Compound & Symmetry & Method & Result \\
\hline
ordered Ta$_{2.5}$Nb$_{0.5}$Sn & No. 115 & DFT-r2SCAN & permittivity at 633 nm (ε1) 3.9; permittivity at 633 nm (ε2) 27 \\
Ba2Pd4Ga3Ge & P-4m2 & DFT-r2SCAN & quadrupole coupling size (Ge) 34.0 MHz; highest NQR line (Ge) 5.67 MHz \\